Calculated properties

r2SCAN run on V6NiPt (No. 200) finished: formation energy = -0.3 eV per atom
LDA run on Li2BiIO6 (No. 225) finished: formation energy = -1.0 eV per atom
vdW-DF3-opt1 run on Rb2YGaBr6 (No. 148) finished: formation energy = -1.9 eV per atom
WC run on Sn2GeSi9 (No. 156) (remark: doubtful: it includes the strain energy of another functional's geometry) finished: formation energy = 0.1 eV per atom